Simulation summary

[HISS] V_O–NH complex near the a-SiO2/a-InGaZnO4 interface (model 2), depth in a-InGaZnO4 = 0.5 Å, relative to interface 1 (remark: one site in one model; includes a wider rearrangement of the stack; a lower structure may be missing; not checked against measurements): passivation energy relative to N2 and H2 molecular reservoirs (negative = exothermic), EF at midgap of amorphous InGaZnO4 = 0.93 eV, passivation energy by reaction with NH3 and release of H2, negative if exothermic, Fermi level at midgap of amorphous InGaZnO4 = 2.16 eV
[hybrid DFT (HSE06)] O vacancy with added NH near the interface of amorphous Al2O3 on bixbyite In2O3(001), 0.0 Å deep in bixbyite-phase In2O3, relative to interface 1 (remark: one site in one model; not checked against measurements): passivation reaction energy (negative if exothermic) exchanging atoms with N2 molecules and H2 molecules (Fermi level at mid-gap of bixbyite In2O3) = 0.16 eV, passivation reaction energy (negative if exothermic) from NH3, releasing H2 (Fermi level at mid-gap of bixbyite In2O3) = 1.27 eV
[DFT (r2SCAN)] an O vacancy with added NH near the interface of amorphous Al2O3 on amorphous In3GaZn2O8, 0.4 Å into the amorphous Al2O3 from interface 1 (remark: one site in one model; a lower structure may be missing; not checked against measurements): passivation energy relative to N2 and H2 molecular reservoirs (negative = exothermic), EF at midgap of amorphous In3GaZn2O8 = 2.09 eV, passivation energy by reaction with NH3 and release of H2, negative if exothermic, Fermi level at midgap of amorphous In3GaZn2O8 = 3.08 eV
[HISS] an O vacancy with added NH near the interface of amorphous HfO2 on amorphous InGa3Zn2O8, 0.7 Å into the amorphous InGa3Zn2O8 from interface 1 (remark: one site in one model; a nearby site is lower; a lower state of another sort isn't counted; a lower structure may be missing; the passivant doesn't stay bonded at the defect; includes a wider rearrangement of the stack; not checked against measurements): passivation energy relative to N2 and H2 molecular reservoirs (negative = exothermic), EF at midgap of amorphous InGa3Zn2O8 = -0.39 eV, passivation energy by reaction with NH3 and release of H2, negative if exothermic, Fermi level at midgap of amorphous InGa3Zn2O8 = 0.84 eV
[DFT (r2SCAN)] a Si dangling bond (backed by two Si and one O) with added NH2 near the interface of HfO2 on Si(001), 0.5 Å into the Si from interface 1, the upper (001) face of Si against HfO2 (remark: one site in one model; the site was built around H, so may be tight; a lower structure may be missing; not checked against measurements): passivation reaction energy (negative if exothermic) exchanging atoms with N2 molecules and H2 molecules (Fermi level at mid-gap of Si) = -2.57 eV, reaction energy for passivation by NH3 with release of 1/2 H2 (EF at Si mid-gap, negative = exothermic) = -1.58 eV
[HISS] SiO2 on Si(001) (model 3), Si dangling bond (backed by three Si, a centre of the Pb family) with added NH2 near the interface, 0.9 Å into the Si from interface 1 (remark: one site in one model; the site was built around H, so may be tight; a lower structure may be missing; not checked against measurements): passivation reaction energy (negative if exothermic) exchanging atoms with N2 molecules and H2 molecules (Fermi level at mid-gap of Si) = -2.43 eV, reaction energy for passivation by NH3 with release of 1/2 H2 (EF at Si mid-gap, negative = exothermic) = -1.20 eV
[hybrid DFT (HSE06)] O vacancy with added NH near the a-HfO2/a-In2O3 interface, depth in a-HfO2 = 0.0 Å, relative to interface 1 (remark: one site in one model; a lower structure may be missing; the passivant doesn't stay bonded at the defect; includes a wider rearrangement of the stack; its depth differs with its charge; not checked against measurements): passivation energy relative to N2 and H2 molecular reservoirs (negative = exothermic), EF at midgap of amorphous In2O3 = 0.34 eV, passivation energy by reaction with NH3 and release of H2, negative if exothermic, Fermi level at midgap of amorphous In2O3 = 1.45 eV
[DFT (r2SCAN)] Si4O5N2 on Si(001), Si dangling bond (backed by three Si, a model of the Pb1 centre) with added NH2 near the interface, d_int = 1.1 Å (in Si, from interface #2) (remark: one site in one model; the site was built around H, so may be tight; a lower structure may be missing; not checked against measurements): passivation reaction energy (negative if exothermic) exchanging atoms with N2 molecules and H2 molecules (Fermi level at mid-gap of Si) = -1.46 eV, reaction energy for passivation by NH3 with release of 1/2 H2 (EF at Si mid-gap, negative = exothermic) = -0.47 eV